Simulation summary

## lanthanum diantimonide in Cmce
r2SCAN+rVV10 results
5d-projected electron count per La site in the occupied bands: 2.2
band center ε_5d − EF of occupied La states: -2.24 eV
4f-projected electron count per La site in the occupied bands: 0.2
band center ε_4f − EF of occupied La states: -1.19 eV
5s-projected electron count per Sb site in the occupied bands: 1.6
band center ε_5s − EF of occupied Sb states: -8.83 eV

## ErFNaO4P in C2/m
DFT-r2SCAN results
Na-site Vzz: 0.69 ×10²¹ V/m²
(Vxx − Vyy)/Vzz at the Na site: 0.07
magnitude of the Na quadrupole coupling constant: 1.73 MHz
Na NQR frequency ν_NQR (highest line): 0.863 MHz
P-site Vzz: 1.11 ×10²¹ V/m²
(Vxx − Vyy)/Vzz at the P site: 0.66

## CaSb4Te7 in P-3m1
r2SCAN+rVV10 results
bandgap pressure coefficient αP: -104 meV/GPa
computed band gap volume deformation potential: 3.13 eV
computed V(∂Eg^dir/∂V): 3.13 eV
B: 30.1 GPa

## PbPtTeO6 in P-31c
DFT-r2SCAN results
cell volume per atom: 14.4 Å³ per atom

## Al7Ca3Mg2 in R-3m
DFT-r2SCAN results
K0: 56 GPa

## Rh2Ge in Pnma
DFT-r2SCAN results
4d-projected electron count per Rh site in the occupied bands: 8.3
band center ε_4d − EF of occupied Rh states: -2.75 eV
4s-projected electron count per Ge site in the occupied bands: 1.3
band center ε_4s − EF of occupied Ge states: -9.83 eV
4p-projected electron count per Ge site in the occupied bands: 2.6
band center ε_4p − EF of occupied Ge states: -4.59 eV

## CoRuY2 in Fm-3m
DFT-r2SCAN results
dNN(Y–Co): 2.95 Å
dNN(Y–Ru): 2.95 Å

## C2GeInTa4 in P-6m2
DFT-r2SCAN results
ε2 at 0.5 eV excluding the intraband (Drude) term: 50
ε2 at 0.75 eV excluding the intraband (Drude) term: 40
ε2 at 1 eV excluding the intraband (Drude) term: 40
ε2 at 1.25 eV excluding the intraband (Drude) term: 32
ε2 at 1.5 eV excluding the intraband (Drude) term: 25
ε2 at 2 eV excluding the intraband (Drude) term: 17

## Al2CrF9 in P-3m1
r2SCAN+U results
splitting between the top valence band and the next same-spin band: 0.01 eV

## La3Se6Y in Pnnm
r2SCAN+rVV10 results
formation enthalpy: -2.33 eV per atom

## AgPtRhSn in F-43m
DFT-r2SCAN results
Bader volume averaged over Rh sites: 16.7 Å³
Bader volume averaged over Pt sites: 19.0 Å³
Bader volume averaged over Ag sites: 14.7 Å³
Bader volume averaged over Sn sites: 15.2 Å³

## Al12CoMg16 in Cm
DFT-r2SCAN results
Co 3d contribution to N(EF) in states per eV per Co atom: 1.20
Al 3p contribution to N(EF) in states per eV per Al atom: 0.30

## Ac2AsO2 in P-1
DFT-r2SCAN results
As-site Vzz: 33.1 ×10²¹ V/m²
(Vxx − Vyy)/Vzz at the As site: 0.05
magnitude of the As quadrupole coupling constant: 249 MHz
As NQR frequency ν_NQR (highest line): 125 MHz

## Ba3Hf2InO9 in P-3m1
DFT-r2SCAN results
Ba 5d contribution to N(EF) in states per eV per Ba atom: 0.034
In 5s contribution to N(EF) in states per eV per In atom: 0.001
In 5p contribution to N(EF) in states per eV per In atom: 0.011
Hf 5d contribution to N(EF) in states per eV per Hf atom: 0.012
O 2p contribution to N(EF) in states per eV per O atom: 0.80

## La4Pd3Te8 in P-4m2
r2SCAN+rVV10 results
real part of the dielectric constant at a wavelength of 633 nm: 11
imaginary permittivity ε″ at 633 nm: 12

## IrPt5Ti2 in Pbam
DFT-r2SCAN results
3d-projected electron count per Ti site in the occupied bands: 2.8
band center ε_3d − EF of occupied Ti states: -3.25 eV
5d-projected electron count per Ir site in the occupied bands: 8.0
band center ε_5d − EF of occupied Ir states: -3.38 eV
5d-projected electron count per Pt site in the occupied bands: 8.9
band center ε_5d − EF of occupied Pt states: -4.08 eV

## Cr4CuSe8 in F-43m
DFT-r2SCAN results
Bader volume averaged over Cu sites: 14.5 Å³
Bader volume averaged over Cr sites: 10.4 Å³
Bader volume averaged over Se sites: 26.5 Å³

## Al4CaLaRh2 in Amm2
DFT-r2SCAN results
Ca-site Vzz: -3.82 ×10²¹ V/m²
(Vxx − Vyy)/Vzz at the Ca site: 0.78
magnitude of the Ca quadrupole coupling constant: 3.77 MHz
Ca NQR frequency ν_NQR (highest line): 0.755 MHz
La-site Vzz: 6.37 ×10²¹ V/m²
(Vxx − Vyy)/Vzz at the La site: 0.32

## K2Na2Gd4Nb2O13 in C2/c
DFT-r2SCAN results
K-site Vzz: 1.34 ×10²¹ V/m²
(Vxx − Vyy)/Vzz at the K site: 0.79
magnitude of the K quadrupole coupling constant: 1.95 MHz
K NQR frequency ν_NQR (highest line): 1.07 MHz
Na-site Vzz: 0.70 ×10²¹ V/m²
(Vxx − Vyy)/Vzz at the Na site: 0.25

## HfSe4Ti in P2/m
r2SCAN+rVV10 shifted to the HSE06 gap results
computed absorption onset energy minus bandgap: 0.16 eV
photon energy at which the direct absorption coefficient reaches 10 μm⁻¹: 1.30 eV
direct absorption coefficient at 589 nm: 51 per μm
ideal PCE at 0.5 μm absorber thickness (direct transitions only): 11.6 %

## Cl7Hg6P4Ti in Pa-3
DFT-r2SCAN results
cell volume per atom: 23.2 Å³ per atom

## AgCuIr in P4/nmm
DFT-r2SCAN results
density of states at the Fermi energy: 0.37 per eV per atom

## Rh4Sc3Ti in P4/mmm
DFT-r2SCAN results
computed band-gap energy: 0.00 eV

## LaRh2O6 in P-31m
DFT-r2SCAN results
magnetic moment per atom: 0.00 μB per atom